Simulation summary

[MoOCl<sub>2</sub>(OH)(H<sub>2</sub>O)<sub>2</sub>](aq) (geometry: octahedral, multiplicity: 2) was studied in B3LYP-D4/C-PCM with 12 explicit outer waters, where its ⟨d(Mo–Cl)⟩ equals 2.424 angstrom, its average Mo–O distance to the oxo ligands equals 1.673 angstrom, its mean molybdenum–oxygen distance for coordinated OH⁻ equals 1.946 angstrom, its average molybdenum–water bond length equals 2.226 angstrom, its H-bond count with outer waters (solute as donor) equals 5 and its count of accepted hydrogen bonds from outer-sphere water equals 4.
Within B3LYP-D4/C-PCM with 12 explicit outer waters, [MoCl<sub>4</sub>(H<sub>2</sub>O)<sub>2</sub>]- (solvent: water) (octahedral quartet, three unpaired electrons) is found to have a ⟨d(Mo–Cl)⟩ of 2.474 angstrom, an average molybdenum–water bond length of 2.170 angstrom, a H-bond count with outer waters (solute as donor) of 4 and a count of accepted hydrogen bonds from outer-sphere water of 7.